{"formula": "gaseous [GeBr2]2", "xc": "PBE0-D3(BJ)", "r_min(Ge–Br), centre to ligand [Å]": 2.350, "longest Ge–Br distance from central atom to ligand [Å]": 2.611, "partial charge on the central Ge from IAO population analysis [e]": 0.44, "QTAIM atomic charge q(Ge) at the central atom [e]": 1.00, "internuclear distance between the central atoms [Å]": 3.452}